crystal; space group; system; functional; remark; result
ScCu2Al; Fm-3m, No. 225; Ta substituting for Sc, 1/8 substitution; DFT (PBEsol); -; substitution energy E_sub 1.09 eV
(10-10)-oriented ZrNb2CN2 surface; P-3m1, No. 164; 8.2 Å thick film; TM; -; density of states within about 0.2 eV of the Fermi energy 0.352 states/eV per atom
(100)-oriented V2MnPd8 surface; C2/m, No. 12; 13.2 Å thick film; DFT (PBEsol); doubtful; magnetic moment 0.45 Bohr magnetons per atom
Ca2IrRh3; R-3m, No. 166; Pt substituting for Ir, 1/4 substitution; r2SCAN meta-GGA; -; "a 5.331 Å; lattice constant c 13.00 Å; doped-site bond distance d_avg, averaged over the 6 nearest neighbours 2.695 Å; volumetric strain based on volume per atom 0.316 %"
Mg3WO6; R-3, No. 148; S substituting for O (site 1 of 2), 8.33% S-doped; DD-RSH-CAM; -; "calculated largest energy gap near the Fermi level 4.906 eV; calculated gap between the highest occupied and lowest unoccupied levels 4.906 eV"
ZrVO4; C2/m, No. 12; -; HSE06 hybrid DFT; -; "calculated largest energy gap near the Fermi level 3.038 eV; calculated gap between the highest occupied and lowest unoccupied levels 3.038 eV; max. atomic spin moment ms 0.792 μ_B"
Ti2Pd9Al; P4/mmm; -; mBEEF; -; density of states within about 0.4 eV of the Fermi energy 0.474 states/eV per atom
AgGaP2S6; C2; sheet, 2 layers; HSE06+D3; -; cleavage energy Ecl 0.23 J/m^2
BaCaPdAg; C2, No. 5; -; r2SCAN meta-GGA; -; calculated band gap 0.00 eV
Zr8Rh; I4/mmm; -; r2SCAN meta-GGA; -; "a 10.85 Å; lattice constant c 3.304 Å; D_calc 7.111 g/cm³; average nearest-neighbor distance 2.966 Å; average distance from Zr to its 14 nearest neighbors 3.257 Å"
MgHf3N4; Pm-3m, No. 221; neutral N vacancy defect (next to 4 Hf and 2 Mg), supercell of 32 atoms; DFT (PBEsol); -; density of states within about 0.4 eV of the Fermi energy 0.190 states/eV per atom
Cs2NiP2S6; P21/c, No. 14; neutral P vacancy defect, supercell of 44 atoms; DFT (PBEsol); -; calculated gap between the highest occupied and lowest unoccupied levels 0.000 eV
Cu2GeS3; Imm2, No. 44; Zn substituting for Cu, 1/10 substitution; SCAN+rVV10; -; density of states within about 0.4 eV of the Fermi energy 0.127 states/eV per atom
hP16-WB3; -; neutral N in an interstitial position, B-rich limit, 48-atom supercell; MACE-MPA-0 (machine-learned potential); -; formation energy E_f 1.89 eV
(110)-oriented YAl surface; Pm-3m, No. 221; 7.6 Å thick film; r2SCAN meta-GGA; -; "average nearest-neighbor distance 3.120 Å; slab thickness d between the centres of the outermost atoms 5.258 Å; smallest interatomic separation 3.119 Å"
In5GaAs2Sb4; P1, No. 1; neutral Sb vacancy defect (site 2 of 4), pure-element reservoirs, 36-atom supercell; HSE06 hybrid DFT; doubtful: it includes the strain energy of another functional's geometry; formation energy E_f 2.60 eV
InGaAlSb3; Pm, No. 6; neutral In vacancy defect (site 1 of 2), supercell of 48 atoms; r2SCAN meta-GGA; -; "average outward movement of the atoms coordinating the defect site -0.439 Å; largest host-atom relaxation distance 0.599 Å"
Hf2TaFe; Fmmm, No. 69; -; r2SCAN meta-GGA; -; "density of states within about 0.4 eV of the Fermi energy 0.922 states/eV per atom; spin polarisation near the Fermi level -3.72 %; max. atomic spin moment ms 1.513 μ_B"
FeCo6Ge; P-6m2, No. 187; Ni substituting for Co (site 1 of 2), 1/18 substitution; DFT (PBEsol); -; substitution energy E_sub -0.14 eV
(010)-oriented monoclinic double perovskite Sr2InNbO6 surface; -; 11.5 Å thick film; HISS; -; calculated min. direct gap 4.963 eV
(0001)-oriented Ba3CrN3 surface; P63/m, No. 176; 5.4 Å thick film; r2SCAN meta-GGA; -; "average nearest-neighbor distance 2.104 Å; slab thickness d between the centres of the outermost atoms 2.815 Å; smallest interatomic separation 1.711 Å"
K2TlPO4; Imm2; (100) surface, 5.7 Å film; DFT (PBEsol); -; surface energy σ 0.29 J/m^2
TaAl7; Fm-3m; neutral Al vacancy (next to 12 Al), 64-atom cell; HSE06 hybrid DFT; -; density of states within about 0.4 eV of the Fermi energy 0.520 states/eV per atom
Y4AgAl3; -; film with its surfaces parallel to the (110) planes, ~10 Å thick, outermost Al replaced by Cd; HISS; -; density of states within about 0.2 eV of the Fermi energy 0.633 states/eV per atom
Zr3Fe; P4/mmm; (110) surface, 4.5 Å film; PET-OMat-S (machine-learned potential); -; surface energy σ 1.24 J/m^2
(110)-oriented ScZrIrAg surface; F-43m, No. 216; 7.0 Å thick film; HSE06 hybrid DFT; -; work function Φ 3.87 eV
Cs2SCl4Br2; I4/mmm; -; DFT (PBEsol); -; "C13 8.25 GPa; C33 16.11 GPa; C44 7.69 GPa; Poisson's ratio (Hill) 0.261; isotropic aggregate VP 2.386 km s⁻¹; polycrystalline shear wave velocity 1.357 km s⁻¹"
(010)-oriented SrMnZrN3 surface; P21/m, No. 11; 9.9 Å thick film; HISS; -; max. atomic spin moment ms 2.780 μ_B
D022 VAl3; I4/mmm; Cr substituting for V, 1 in 9; r2SCAN meta-GGA; -; "a 3.749 Å; lattice constant c 8.219 Å; doped-site bond distance d_avg, averaged over the 12 nearest neighbours 2.734 Å; volumetric strain based on volume per atom -0.028 %"
(0001)-oriented Fe5Co2 surface; R-3m, No. 166; 11.3 Å thick film; vdW-DF2; -; "density of states within about 0.2 eV of the Fermi energy 1.090 states/eV per atom; spin polarisation near the Fermi level -18.40 %; max. atomic spin moment ms 2.692 μ_B"
(100)-oriented Pb4CdS5 surface; Immm, No. 71; 4.1 Å thick film; HISS; doubtful: the cells may differ in a second way, such as a distortion that only some of them made, so their differences needn't come from the stated change; calculated min. direct gap 2.713 eV
Pb2SnSSe2; Imm2; -; DFT (PBEsol); without LO-TO splitting; highest-frequency Γ mode without LO–TO splitting 177 cm^-1